DFT-PBEsol gives Sc8C3Se3O (R-3m) a density of electronic states g(E) within roughly 0.4 eV on either side of the Fermi level of 0.407 states/eV per atom.
DFT-HSE06 predicts that neutral F in an interstitial position in WTi3O8 (No. 25) (24 atoms per supercell) has a density of electronic states g(E) within roughly 0.4 eV on either side of the Fermi level of 0.067 states/eV per atom, an electron spin polarization in an energy window around EF of 58.37 %, a cell spin magnetic moment of 2.999 Bohr magnetons and a highest spin moment of any atom of 0.573 Bohr magnetons.
DFT (LDA) predicts that Cr at the Pt position in fluorite-type PtIn2 (on 1 of 8 sublattice sites) has a density of electronic states g(E) within roughly 0.4 eV on either side of the Fermi level of 0.442 states/eV per atom, an electron spin polarization in an energy window around EF of -1.11 %, a cell spin magnetic moment of 3.274 Bohr magnetons and a highest spin moment of any atom of 3.154 Bohr magnetons.
DFT-HSE06 predicts that a neutral Al-site vacancy (next to 9 Al and 3 W) in WAl5 (No. 2) (36 atoms per supercell) has a density of electronic states g(E) within roughly 0.4 eV on either side of the Fermi level of 0.140 states/eV per atom.
DFT-r2SCAN predicts that chromium gallium carbide MAX phase has a density of electronic states g(E) within roughly 0.4 eV on either side of the Fermi level of 0.821 states/eV per atom.
DFT-r2SCAN gives a neutral Al interstitial in CaPtAuAl2 (P4/nmm) (30-atom cell) a density of electronic states g(E) within roughly 0.4 eV on either side of the Fermi level of 0.414 states/eV per atom.
r2SCAN+D3(BJ) predicts that a neutral C interstitial in Y6Rh5Ga (C2/m) (24-atom cell) has a density of electronic states g(E) within roughly 0.4 eV on either side of the Fermi level of 0.487 states/eV per atom.
DFT-PBEsol predicts that Ta2MoSi2C5 (No. 156) has a density of electronic states g(E) within roughly 0.4 eV on either side of the Fermi level of 0.432 states/eV per atom.
DFT-r2SCAN gives Al substituting for Si in La2Fe2GeSi (P4mm) (1 in 4) a density of electronic states g(E) within roughly 0.4 eV on either side of the Fermi level of 0.852 states/eV per atom.
DFT-PBEsol gives Mg2Mo4NiRh5 (No. 139) a density of electronic states g(E) within roughly 0.4 eV on either side of the Fermi level of 0.670 states/eV per atom and an enthalpy of mixing ΔH_mix from the P4/mmm end members MgMo2Rh3 and MgMo2Ni3 of 10.58 meV atom⁻¹.
DFT-HSE06 gives SnTe3 (No. 123) a density of electronic states g(E) within roughly 0.4 eV on either side of the Fermi level of 0.403 states/eV per atom.
mTASK gives Sb at the Ru position in orthorhombic ruthenium diboride (x_Sb = 12.5%) a density of electronic states g(E) within roughly 0.4 eV on either side of the Fermi level of 0.265 states/eV per atom.
optB88-vdW predicts that HfCuAl2 (P4/mmm) has a density of electronic states g(E) within roughly 0.4 eV on either side of the Fermi level of 0.363 states/eV per atom.
DFT-r2SCAN gives GaAl2N2As (No. 1) a density of electronic states g(E) within roughly 0.4 eV on either side of the Fermi level of 0.051 states/eV per atom.
r2SCAN+rVV10 gives Na at the Ta position (site 1 of 2) in 6R-tantalum diselenide (on 1 of 8 sublattice sites) (remark: doubtful: the cells may differ in a second way, such as a distortion that only some of them made, so their differences needn't come from the stated change) a density of electronic states g(E) within roughly 0.4 eV on either side of the Fermi level of 0.468 states/eV per atom.
DFT-HSE06 gives InSn3 (No. 139) a density of electronic states g(E) within roughly 0.4 eV on either side of the Fermi level of 0.470 states/eV per atom.
DFT-PBEsol gives Sn at the Sb position in ordered LaAs0.5Sb0.5 (No. 166) (on 1 of 7 sublattice sites) a density of electronic states g(E) within roughly 0.4 eV on either side of the Fermi level of 0.344 states/eV per atom.
SCAN predicts that In at the Sb position (site 1 of 2) in Ca8BiSb5 (No. 82) (on 1 of 10 sublattice sites) has a density of electronic states g(E) within roughly 0.4 eV on either side of the Fermi level of 0.280 states/eV per atom.
DFT-HSE06 gives Ag substituting for Zn in CaRhZn (C2/m) (1 in 12) a density of electronic states g(E) within roughly 0.4 eV on either side of the Fermi level of 0.376 states/eV per atom.
HISS gives Ti substituting for W (site 3 of 5) in V2W5C2N5 (P3m1) (20% Ti) a density of electronic states g(E) within roughly 0.4 eV on either side of the Fermi level of 0.340 states/eV per atom.
vdW-DF3-opt1 gives a neutral Ru-on-Rh antisite (next to 12 Rh) in RuRh7 (Fm-3m) (32-atom cell) a density of electronic states g(E) within roughly 0.4 eV on either side of the Fermi level of 1.293 states/eV per atom.
MS-B86bl predicts that P at the C position (site 1 of 3) in Ta4Nb2C3 (No. 156) (on 1 of 12 sublattice sites) has a density of electronic states g(E) within roughly 0.4 eV on either side of the Fermi level of 0.355 states/eV per atom.
DFT-HSE06 predicts that TiWMoAl9 (Fmm2) has a density of electronic states g(E) within roughly 0.4 eV on either side of the Fermi level of 0.252 states/eV per atom.
DFT-r2SCAN gives Ni at the Pd position in HfZr2Pd (No. 123) (on 1 of 8 sublattice sites) a density of electronic states g(E) within roughly 0.4 eV on either side of the Fermi level of 0.922 states/eV per atom.
HSE06+D3(BJ) gives TaW3S8 (No. 44) a density of electronic states g(E) within roughly 0.4 eV on either side of the Fermi level of 0.171 states/eV per atom.
DFT-PBEsol predicts that neutral N in an interstitial position in PdAg (No. 187) (36 atoms per supercell) has a density of electronic states g(E) within roughly 0.4 eV on either side of the Fermi level of 0.466 states/eV per atom.
DFT-r2SCAN predicts that neutral Si on the Ni site in SrNi2Si (No. 59) (32 atoms per supercell) has a density of electronic states g(E) within roughly 0.4 eV on either side of the Fermi level of 0.463 states/eV per atom.
DFT (LDA) gives a neutral Mg-site vacancy in Mg2NiAg (No. 225) (32 atoms per supercell) a density of electronic states g(E) within roughly 0.4 eV on either side of the Fermi level of 0.430 states/eV per atom.
OFR2 gives a neutral C-site vacancy (next to 3 Ta and 3 W) in Ti2WTa2C5 (No. 160) (40 atoms per supercell) a density of electronic states g(E) within roughly 0.4 eV on either side of the Fermi level of 0.333 states/eV per atom.
r2SCAN+SOC predicts that YC2 (C2/m) has a density of electronic states g(E) within roughly 0.4 eV on either side of the Fermi level of 0.111 states/eV per atom.
DFT-HSE06 predicts that a neutral Au vacancy in BaAuAgGe2 (I-4m2) (25-atom cell) has a density of electronic states g(E) within roughly 0.4 eV on either side of the Fermi level of 0.326 states/eV per atom.
vdW-DF-C09 predicts that Ta at the Ti position in ordered Zr0.5Ti0.5Se2 (No. 10) (on 1 of 4 sublattice sites) has a density of electronic states g(E) within roughly 0.4 eV on either side of the Fermi level of 0.364 states/eV per atom.